According to DFT (r2SCAN), GaFe$_{6}$ (R-3m) has a volume of 11.9 Å³/atom. According to DFT (r2SCAN), Zr2Al4C5 (R-3m) has a net magnetic moment of 0.00 μB/atom. According to Boltzmann equation in PBEsol, ScLa$_{3}$S$_{6}$ (R-3) (temperature: 300) has a mean lattice thermal conductivity at 300 K by the Boltzmann equation in PBEsol of 2.39 W/(m K), a lattice thermal conductivity in its worst direction at 300 K by the Boltzmann equation in PBEsol of 1.82 W/(m K), a ratio of the best direction's lattice thermal conductivity to the worst's at 300 K by the Boltzmann equation in PBEsol of 1.47, a mean width of the phonons, as a share of their frequency, at 300 K by the Boltzmann equation in PBEsol of 1.88 % and a share of the lattice thermal conductivity that is tunnelling between modes at 300 K by the Boltzmann equation in PBEsol of 8.87 %. According to DFT (r2SCAN), ZrLa$_{2}$O$_{5}$ (Pnma) has a bulk modulus of 120 GPa.